Computed values

* ordered AlP0.5As0.5 in Ima2: revPBE harmonic average of the effective mass of holes over crystal directions 0.309 m0
* La1 Nb1 O8 Si2 in I-4m2: DFT (PBE) (remark: doubtful) harmonic average of the effective mass of holes over crystal directions 1.309 m0
* HfZrSi2O8 in I-4m2, -0.5% biaxial strain in the (110) plane: DFT (PBE) harmonic average of the effective mass of holes over crystal directions 2.277 m0, E(ε) − E(0) 0.627 meV atom⁻¹, direction-averaged in-plane stress σ_ip (positive for tension) -1.622 GPa
* ordered Sn0.625Ge0.375O in P4mm, P4mm order with 50% unlike pairs: optB86b-vdW harmonic average of the effective mass of holes over crystal directions 2.572 m0
* CsInSeTe in Fmmm: DFT (PBEsol) harmonic average of the effective mass of holes over crystal directions 0.484 m0
* alpha-sodium cobalt oxide: DFT (PBEsol) harmonic average of the effective mass of holes over crystal directions 4.273 m0
* Ba3 O9 Sr1 Ta2 in P-3m1: DFT-LDA harmonic average of the effective mass of holes over crystal directions 1.557 m0
* CdSnSi2O6 in C2/c, -2.4% biaxial strain in the (001) plane: DFT (PBEsol) harmonic average of the effective mass of holes over crystal directions 1.192 m0, E(ε) − E(0) 9.172 meV atom⁻¹, direction-averaged in-plane stress σ_ip (positive for tension) -4.644 GPa
* ordered W0.25Mo0.75Te2 in Imm2: DFT (PBE) (remark: doubtful) harmonic average of the effective mass of holes over crystal directions 1.446 m0
* Hf1 S2 Se6 Sn3, ultrathin sheet, -0.75% biaxial strain in its plane: DFT (PBEsol) (remark: doubtful: the gap is so narrow that the bands may be inverted) harmonic average of the effective mass of holes over crystal directions 0.420 m0
* Hf1 S6 Sn2 in P-3m1, -1% biaxial strain in the (0001) plane: DFT (PBEsol) harmonic average of the effective mass of holes over crystal directions 0.361 m0
* Tl3As5O9 in P31m: DFT (PBE) (remark: doubtful) harmonic average of the effective mass of holes over crystal directions 2.230 m0
* O4 Sb1 Sc1 in Cmmm: DFT-LDA harmonic average of the effective mass of holes over crystal directions 1.682 m0
* Ge1 N4 Sn2 in P21/m, +1% uniaxial strain along [001]: DFT (PBEsol) (remark: doubtful) harmonic average of the effective mass of holes over crystal directions 3.820 m0
* ordered Cd0.5Zn0.5S0.5Se0.5 in Pmm2, +3.6% uniaxial strain along [010]: DFT (PBE) harmonic average of the effective mass of holes over crystal directions 0.262 m0
* Mg2 O6 Sn1 Ti1 in Pmm2: DFT-LDA (remark: doubtful) harmonic average of the effective mass of holes over crystal directions 1.833 m0
* cadmium metastannate in R32: DFT (PBEsol) (remark: doubtful) harmonic average of the effective mass of holes over crystal directions 1.691 m0
* niobium oxyphosphate in Cc, on the lattice of NbSbO5: DFT (PBE) (remark: doubtful) harmonic average of the effective mass of holes over crystal directions 2.397 m0
* Ge1 Sc2 Se1 Te3 in Imm2: DFT (PBE) harmonic average of the effective mass of holes over crystal directions 0.402 m0
* O6 Sc2 Sr1 Zr1 in I-42m: DFT (PBEsol) harmonic average of the effective mass of holes over crystal directions 1.077 m0
* Hf2 S6 Zr1, ultrathin sheet: WC harmonic average of the effective mass of holes over crystal directions 0.245 m0
* In3GaP4 in R3m, -1.6% biaxial strain in the (0001) plane: PBEsol+D3(BJ) harmonic average of the effective mass of holes over crystal directions 0.175 m0, E(ε) − E(0) 5.715 meV atom⁻¹, direction-averaged in-plane stress σ_ip (positive for tension) -2.460 GPa
* Pb6 S1 Se3 Te2 in P3m1: DFT (PBE) (remark: doubtful) harmonic average of the effective mass of holes over crystal directions 0.114 m0
* chromia in R-3c, +2% biaxial strain in the (10-10) plane: r2SCAN meta-GGA (remark: doubtful) harmonic average of the effective mass of holes over crystal directions 2.945 m0